PBEsol on HSE06 geometries predicts that selenium on a lattice site next to the hydrogen interstitial in Si (charge 0, spin 1/2, about C3v symmetry, nucleus: Si with 4 Si at 2.35 to 2.36 Å, 3.86 Å from the atom with the most spin, mean of 3 alike) (remark: the cell is far too small for this state; the isotropic part lacks core polarization) has an isotropic ²⁹Si hyperfine parameter A_iso of -19.5 MHz and an anisotropic ²⁹Si hyperfine constant b (A∥ = a + 2b) of -0.52 MHz.

PW6B95-D3(BJ)//ωB97X-D3(BJ) gives the reactant complex of the gas-phase ligand exchange Hf(N(CH3)2)3Cp + Zn(C2H5)2 → Hf(N(CH3)2)2(C2H5)Cp + Zn(N(CH3)2)(C2H5) (singlet) (remark: not checked against measurements) an enthalpy minus the summed enthalpies of the isolated reactants, all at 298 K of -42.1 kJ/mol.

rev-vdW-DF2 gives an ordered monolayer of the phosphonic acid C11H23O3P (R-PO(OH)2 → RPO3H* + ½ H2, R = undec-10-enyl) on Ta(110) (clean surface) (3.72 molecules per nm², 2 per cell) (remark: not checked against measurements) a ΔE_rxn per molecule (vs uncoated surface + gas, negative if favourable) of -3.92 eV, an areal reaction energy ΔE/A (uncoated surface and gas as reference, ΔE < 0 favorable) of -14.6 eV/nm² and a work function of the unfunctionalized surface of 5.02 eV.

ωB97X-D3(BJ) gives the gas-phase reaction Ru(cyclo[CHCHCHCHN])(EtCp) + C6H5OH → Ru(OC6H5)(cyclo[CHCHCHCHN]) + EtCpH (second reactant: a molecular model of a phenolic hydroxyl; surface modeled: an oxidised carbon mask, or a resist; EtCpH: 1-ethylcyclopentadiene) a length of the reacting Ru–C bond in the first reactant of 2.16 angstrom, a Mayer bond order of the reacting Ru-C bond in the first reactant of 2.51, a Hirshfeld partial charge on the Ru atom of the first reactant of 0.31 e, a second reactant's reacting H–O bond length of 0.96 angstrom and a Mayer bond order in reactant 2 of the H–O bond involved in the reaction of 0.96.

r2SCAN meta-GGA gives tin-site cobalt in rutile SnO2 (neutral, 1 unpaired electron) an on-site IFC of Co (softest axis) of 19.9 eV/Å², a Co self-force constant in the principal direction of intermediate stiffness of 22.9 eV/Å² and a largest eigenvalue of the on-site force-constant matrix of Co of 30.7 eV/Å².

optB88-vdW//rev-vdW-DF2 predicts that the reaction Zr(CH3O)(MeCp)2(CH3)* + H* → Zr(CH3O)(MeCp)(CH3)* + MeCpH* on Al-terminated D023-ZrAl3(110) (MeCpH: 1-methylcyclopentadiene) (remark: this method puts whole depositions too far uphill) has a Δ_rE for separately adsorbed species of -0.28 eV.

transition-state theory on PBEsol predicts that a single S atom adsorbed on monolayer 1T-SnS2 (remark: the same calculation in r2SCAN+rVV10 missed its lab check on barriers; the prefactor is assumed, and may be tenfold off) has a hopping rate per path in the easiest direction at 25 °C of 16 s⁻¹, a hopping rate per path in the easiest direction at 100 °C of 4400 s⁻¹, a hopping rate per path in the easiest direction at 250 °C of 2.7e+06 s⁻¹ and a hopping rate per path in the easiest direction at 400 °C of 1e+08 s⁻¹.

transition-state theory on RPBE with r2SCAN+rVV10's prefactor predicts that a single Pt adatom on the Au(111) surface (remark: the same calculation in r2SCAN+rVV10 missed its lab check on barriers) has a hopping rate per path in the easiest direction at 25 °C of 9.8e+09 s⁻¹, a hopping rate per path in the easiest direction at 100 °C of 2.9e+10 s⁻¹ and a hopping rate per path in the easiest direction at 250 °C of 1e+11 s⁻¹.

r2SCAN meta-GGA predicts that oxygen-site nitrogen next to gallium-site silicon in beta-Ga2O3 (space group #12) (charge 0, at a 4-fold site of O and a 4-fold site of Ga, Cs symmetry, atom: the defect's N, with 1 Si and 3 Ga as neighbours) has an ω_E (stiffest axis, all other atoms clamped) of 833 cm-1, a middle principal Einstein frequency of the atom with the rest of the lattice held fixed of 574 cm-1 and a single-atom vibrational frequency in the softest direction with all other atoms frozen of 522 cm-1.

DFT-LDA predicts that polar orthorhombic (Pca21) HfO2 with Sr on 6.25% of the cation sites and Mo on 6.25% of the cation sites (stress-free, one quasi-random Hf28Sr2Mo2O64 cell, uniform polarization reversal through the tetragonal structure) (remark: the same calculation in r2SCAN+rVV10 missed its lab check; real films switch at far lower fields) has a homogeneous-switching coercive field from the path's steepest slope, forward of 8.6 MV/cm and a backward-switching intrinsic E_c, from the steepest gradient of the energy–polarization path of 11.5 MV/cm.

DD-RSH-CAM predicts that bismuth-site carbon in BiSbTe3 (space group #10) (an ordered alloy) (remark: this method missed its lab check) has a maximum stable charge state of 1 e and a lowest stable charge state q of -1 e.

r2SCAN with half a core hole gives an O atom (neighbours Ga at 1.87 Å (which has 4 O), Ga at 1.95 Å (4 O), Zn at 2.07 Å (4 O), Zn at 2.16 Å (4 O); 2.89 Å from the defect) at an O vacancy (charge +2; the missing O was bonded to 3 Zn; nearest metals Zn at 2.1 Å, Zn at 2.7 Å, Zn at 2.7 Å, Ga at 3.2 Å and Zn at 3.3 Å) in amorphous Ga-Zn oxide (Ga:Zn = 1:2) (1 eV broadening, energy scale calibrated to ZnO's measured peak) (remark: such values missed their lab check; a learned potential made the glass; includes a lasting rearrangement of the glass) an O K-edge absorption onset at a cross section of 0.25 Mb of 532.66 eV, an O K-edge absorption centroid position in the 528–548 eV window of 539.09 eV, a 1st peak energy in O K-XANES (of 4 peaks) of 534.9 eV, an O K-edge NEXAFS peak energy (2nd peak out of 4) of 536.7 eV, an energy of the 3rd of 4 absorption maxima at the oxygen K edge of 539.1 eV and an energy position of peak 4 of 4 in the O K-edge X-ray absorption near-edge structure of 546.5 eV.